polar orthorhombic ZrO$_{2}$ (space group Pca2_1) with 6.25% of the cations replaced by Mg and 12.5% by Ta, zero external stress, random alloy modelled by one Zr$_{26}$Ta$_{4}$Mg$_{2}$O$_{64}$ SQS by r2SCAN+rVV10 → mean Born effective charge of Ta 6.23 e, mean Born effective charge of Zr 5.38 e, mean Born effective charge of Mg 2.40 e, mean Born effective charge of O -2.65 e